AlGeO$_{3}$ in P-31m, #162 by hybrid DFT (HSE06) => elastic constant C44 49.38 GPa, Poisson's ratio (Hill average) 0.271, longitudinal speed of sound in a polycrystal 7.720 km/s, transverse speed of sound in a polycrystal 4.327 km/s, elastic Debye temperature 632.7 K
Mg2ZnWO6 in R3, Ga substituting for Mg (site 2 of 2), 1 in 8 by DFT-LDA (remark: doubtful: it includes the strain energy of another functional's geometry) => substitution energy 3.30 eV
FeHf$_{4}$Si(101) slab in P4/mcc, #124, 8.2 Å film by HSE12s => work function 3.87 eV
Al$_{5}$Co$_{2}$IrNi$_{2}$ in C2/m, #12 by DFT (PBEsol) => density of states within about 0.4 eV of the Fermi level 0.490 states/eV per atom, energy of mixing from Co2Ni3Al5 and Co2Ir3Al5 in the C2/m structure 4.299 meV/atom
Ga$_{4}$Mn$_{2}$Y(101) slab in I4/mmm, #139, 12.1 Å film by r²SCAN+rVV10 => surface energy 1.19 J/m2
TaWMo, (100) film, about 13 Å thick by hybrid DFT (HSE06) => computed band gap 0.00 eV
TiCl3 in C2/c by HSE12s => largest spin moment on one atom 0.867 μB
BiFe$_{2}$O$_{8}$Sb in Immm, #71 by HSE12 (remark: not the ground state) => volume 11.4 Å³/atom